Calculated properties

Formula  Symmetry  Case  Method  Electronic DOS in a window of about ±0.4 eV centered on the Fermi energy [states/eV per atom]
Ti3NbC2N2  Pm  neutral Nb_Ti (site 2 of 4), supercell of 32 atoms  OFR2  0.360
La2Pt2Au  P4/mbm  -  r²SCAN+SOC  0.542